DFT results

BaYGe in Pnma | r²SCAN | K_0 40 GPa